Calculated properties

Task: estimate the RPBE on rescaled r2SCAN geometries result for a free-standing wire, 1 nm across and running along [110], of cobalt monosilicide (CoSi) [P2$_1$3] (46 atoms/cell, cell formula Co$_{23}$Si$_{23}$) (remark: not checked against measurements).
Answer: excess energy over the bulk crystal (0 K) 0.558 eV/atom and excess energy per nominal surface area (0 K) 2.05 J/m²